We ran r²SCAN on HfZr2TiO8 (space group Cm) and found that its electron effective mass is 1.06 m0.

We ran r²SCAN on otavite (CdCO3) (space group R-3c) (-0.75% biaxial strain in the (10-10) plane) and found that its strain energy per atom is 0.668 meV atom⁻¹ and its mean in-plane stress (negative in compression) is -0.984 GPa.

When GdV2Ge2 (space group I4/mmm) (on the lattice of GdMn2Ge2) is calculated with LDA (VWN), the computed Eg is 0.00 eV.

We ran HSEsol on Mg2CrSeO8 (space group Amm2) (at the lattice parameters of Mg2CrMoO8) and found that its computed Eg^dir is 3.840 eV.